With DFT (PBEsol), we obtain for RbLiGeF$_6$ in No. 149 (remark: doubtful) a hole mass (harmonic mean over directions) of 7.823 m_e.